Within r2SCAN, tetragonal Pt₄SrSi₄ (I4/m) is found to have a Pt 5d orbital occupancy per atom of 9.0, a mean energy of the filled platinum 5d states measured from the Fermi level of -4.79 eV, a Si 3p orbital occupancy per atom of 2.9 and a mean energy of the filled silicon 3p states measured from the Fermi level of -5.08 eV.
Within r2SCAN, tetragonal Pu₂KF₆ (I4/mmm) is found to have an E_f of -3.8 eV/atom.
C6H4CuN6O2 (P21/m) was studied in r2SCAN+rVV10, where its Pugh's ductility index (B/G) equals 2.74, its longitudinal sound velocity equals 4.34 km s⁻¹, its transverse elastic wave velocity v_t equals 2.15 km s⁻¹, its average speed of sound equals 2.41 km s⁻¹, its characteristic Debye temperature Θ equals 319 K and its amorphous limit of the lattice thermal conductivity equals 0.95 W/mK.
Within HSE06, triclinic BiVO₅P (P-1) is found to have a magnitude of the largest V magnetic moment within atomic spheres of 2.26 μB.
Within r2SCAN+rVV10, orthorhombic ZrInAuTe₃ (Cmcm) is found to have a ⟨V_Bader⟩(Au) of 23.6 Å³, a ⟨V_Bader⟩(In) of 25.9 Å³, a ⟨V_Bader⟩(Zr) of 15.4 Å³ and a ⟨V_Bader⟩(Te) of 33.6 Å³.
triclinic Pt₂Zr₁₃ (P-1) was studied in r2SCAN, where its mean atomic volume equals 22 Å3/atom.
Within r2SCAN, monoclinic Y₆PSe₃S₂ (C2/m) is found to have an average net Bader charge per Y atom of 1.73 e, an average net Bader charge per P atom of -2.26 e, an average net Bader charge per Se atom of -1.54 e and an average net Bader charge per S atom of -1.74 e.
Within r2SCAN, monoclinic NiLa₂PN (P2₁/m) is found to have a P 3p orbital occupancy per atom of 3.9, a mean energy of the filled phosphorus 3p states measured from the Fermi level of -3.11 eV, a N 2p orbital occupancy per atom of 4.0 and a mean energy of the filled nitrogen 2p states measured from the Fermi level of -3.39 eV.